DFT results

## Zr3Cu4Ge4 (zirconium copper germanide) (Immm)
r2SCAN results
density: 7.87 g/cm³
energy above competing phases: 11 meV/atom
cohesive energy: 4.90 eV/atom
states at Fermi level: 0.44 per eV per atom

## HfBi (Cmcm)
vdW-DF-cx results
density: 13.41 g/cm³
energy above competing phases: -12 meV/atom
states at Fermi level: 0.50 per eV per atom